When GdCuO$_3$ in R$\bar{3}$c is calculated with r²SCAN, the percentage lattice strain Δa/a at 1% volume dilatation is 0.29 and the linear strain along c (%) per 1% increase in volume is 0.41.